## Co substituting for Si at the (101) twin boundary in MnP-type NiSi, 0.99 solute atoms per nm²
RPBE results
remark: not checked against measurements; a lower structure may exist
segregation energy from the same sort of site in bulk NiSi (negative if bound) (most stable site): -0.30 eV